Calculated properties

Sc2AsS [P63/mmc, #194] by r2SCAN → formation energy per atom -1.8 eV/atom
Ba2AsBr [R-3m, #166] by r2SCAN → formation energy per atom -1.9 eV/atom
SrRh2Ga3 [Cmcm, #63] by r2SCAN → formation energy per atom -0.7 eV/atom
Y2Ni4GeP3 [P4mm, #99] by r2SCAN → formation energy per atom -1.0 eV/atom
ordered Hg0.5Zn0.5S [R3m, #160] by r²SCANh → formation energy per atom -0.6 eV/atom
Hf3Se2 [P-3m1, #164] by r2SCAN → formation energy per atom -0.7 eV/atom
Li2Si3O7 [Pbcm, #57] by r²SCAN+rVV10 → formation energy per atom -2.9 eV/atom
CuCdAuSiSe2S2 [P21, #4] by r2SCAN → formation energy per atom -0.5 eV/atom
gamma-Y2Si2O7 by r2SCAN → formation energy per atom -3.5 eV/atom
AgAlTeS [Cc, #9] by r²SCAN+rVV10 → formation energy per atom -0.6 eV/atom
HgZnGe2As4 [I-4] by r2SCAN → formation energy per atom -0.1 eV/atom
Cs2Mo9Te10 [R-3, #148] by r2SCAN → formation energy per atom -0.5 eV/atom